Calculated properties

[r2SCAN meta-GGA] N₂ as a molecular interstitial in an amorphous InGaZnO₄ model obtained by cooling at 3 K ps⁻¹, charge 0, as an N2 molecule, with N bonded to no metal, and N bonded to no metal (remark: a learned potential made the glass): N-N bond length = 1.096 Å, highest harmonic wavenumber of the defect's atoms, with the host held = 2370 cm-1, mean Bader charge of that N = -0.05 e
[ωB97X-D3(BJ)] gaseous BBr2I⁺, doublet, cation of: dibromoiodoborane: shortest B-Br distance (center to ligand) = 1.824 Å, longest B-Br distance (center to ligand) = 1.884 Å, B-I distance = 2.149 Å, Br-B-Br angle = 133 degrees, smallest Br-B-I angle = 99 degrees, largest Br-B-I angle = 129 degrees
[RPBE//r²SCAN+rVV10] hydroxylated (1̄11) surface of monoclinic HfO₂ (2.3 μ1-OH and 2.3 bridging OH per nm²) with 0.8 HCl per nm² adsorbed, removal of one surface atom as H2O(g), 1.31 nm² cell (remark: not checked against measurements; an upper bound): removal energy (at the easiest site found, with any ligands taken from the surface) = 0.82 eV
[HSE06 hybrid DFT] vacancy of As in free-standing monolayer arsenene (buckled honeycomb) (remark: depends on the cell's size; not checked against measurements): formation energy when neutral (from solid As) = 2.17 eV, formation energy when neutral (with As from the monolayer itself) = 2.15 eV
[r2SCAN meta-GGA] TaSi2 (P6222), Cu on Ta's site at the stacking fault on (0001), with a shift of 1/6[2-1-10] (remark: not checked against measurements; a lower structure may be missing): segregation energy (on the site nearest the fault plane, negative if bound) = 0.341 eV, segregation energy (on the lowest site near the fault, negative if bound) = -0.072 eV, change in the fault energy per 1% of sites (estimated for a dilute random solution) = 2.6 mJ/m²
[r²SCAN+rVV10] unsaturated bond on a Si atom bonded to three C atoms, close to the interface of Al₂O₃ on 4H-SiC(0001), 0.9 Å into the 4H-SiC from interface 1, the Si face, (0001), of 4H-SiC against Al2O3, total charge 0, reaction: Si• + H2 → Si-H + H (remark: one path at one site in one model; the end was held apart, and is no minimum; the H2 is bound to the site; the same calculation in HSE06 missed its lab check): energy of the final state relative to the neutral dangling bond alone and H2 in the gas = 0.98 eV
[DD-r²SCAN + one-dimensional multiphonon theory with HSE06 coupling] wurtzite ZnO (P6₃mc), N_{O}, net spin 1 μB at charge 0 and 0 μB at charge -1 (remark: this level is far from its measurements; such values missed their lab check badly, and real capture can be far faster): direct multiphonon capture cross-section at 300 K (electron capture at charge 0) = 4.7e-18 cm²
[HSE06 hybrid DFT] bixbyite In₂O₃, Cu_{In}, charge -1, spin 1/2, on the In site with 6 O at a mean 2.19 Å, about C2 symmetry, nucleus: O with 3 In at 2.07 to 2.14 Å, 2.43 Å from the atom with the most spin, mean of 2 alike: principal ¹⁷O hyperfine value (smallest in size) = 1.81 MHz, principal ¹⁷O hyperfine value (middle in size) = 3.34 MHz, principal ¹⁷O hyperfine value (largest in size) = 3.38 MHz, core-polarization part of the isotropic ¹⁷O hyperfine coupling = -0.11 MHz
[optB88-vdW//rev-vdW-DF2] an adlayer of atomic P on Rh(211), 1.07 nm² cell (remark: the surface itself rearranges): mean formation energy per adsorbate (16.9 per nm², against PH3(g) and H2(g)) = -1.13 eV
[r²SCAN on HSE06 geometries] hexagonal GaN, Pt_{Ga}, charge 0, spin 3/2, about C3v symmetry, nucleus: Ga with 4 N at 1.95 to 1.96 Å, 5.17 Å from the atom with the most spin: quadrupole coupling eQVzz/h of ⁶⁹Ga = 3.23 MHz, net spin on the atom (in its Voronoi cell) = 0.000 electrons
[r2SCAN meta-GGA] m-ZrO₂, Sr_{Zr}, charge -2: Bader charge of Zr (mean over 4 atoms 3.5 Å from the defect's centre) = 2.65 e, Bader charge of Zr (one atom 3.6 Å from the defect's centre) = 2.65 e, Bader charge of O (one atom 3.6 Å from the defect's centre) = -1.30 e, Bader charge of Zr (one atom 4.0 Å from the defect's centre) = 2.63 e, Bader charge of O (one atom 4.7 Å from the defect's centre) = -1.36 e
[optB88-vdW on rev-vdW-DF2 geometries] unmodified tungsten (110), ordered monolayer of the carboxylic acid C3H6O2 (R-COOH → RCOO* + ½ H2, R = ethyl) (remark: not checked against measurements; a small difference, which magnifies errors; at one density or more, a carboxylate has bent over, and binds through its carbon too): reaction energy per added molecule (on going from 3.54 to 4.04 per nm², negative if favourable) = -3.3 eV